First-principles data

* amorphous Al2O3, interstitial Au: HSE06 (remark: this method failed its lab check; a learned potential made the glass) site-to-site spread (1σ) of the (+3/+2) transition level above the valence band maximum 0.43 eV, site-to-site spread (1σ) of the (+2/+1) transition level above the valence band maximum 0.45 eV, site-to-site spread (1σ) of the (+1/0) transition level above the valence band maximum 0.39 eV, site-to-site spread (1σ) of the (0/-1) transition level above the valence band maximum 0.37 eV, site-to-site spread (1σ) of the (+3/+1) transition level above the valence band maximum 0.39 eV, site-to-site spread (1σ) of the (+1/-1) transition level above the valence band maximum 0.34 eV